Within r2SCAN, Cd migration by the vacancy mechanism in MgO (space group Fm-3m) (path: the lowest for long-range travel, on Mg's site, paired with a vacancy of Mg, charge -2) (remark: not checked against measurements) is found to have a migration barrier at a hydrostatic volumetric strain of -1.5% of 2.174 eV, a migration barrier at a hydrostatic volumetric strain of +1.5% of 2.006 eV, a diffusion barrier with -2% equibiaxial strain applied in the (001) plane (most favourable orientation) of 2.180 eV, a diffusion barrier with +2% equibiaxial strain applied in the (001) plane (most favourable orientation) of 1.853 eV, a migration energy at -1% strain under uniaxial stress along [110], most favorable orientation of 2.080 eV and a migration energy at +1% strain under uniaxial stress along [110], most favorable orientation of 1.959 eV.